Simulation summary

| compound | space group | method | result |
|---|---|---|---|
| LaMgFeH7 | R-3m | DFT (r2SCAN) | density 4.06 g/cm³; energy above competing phases 6 meV/atom; cohesive energy 3.09 eV/atom |
| PaRu3C | Pm-3m | DFT (r2SCAN) | density 12.65 g/cm³; energy above competing phases 113 meV/atom; cohesive energy 6.88 eV/atom; states at Fermi level 0.54 per eV per atom |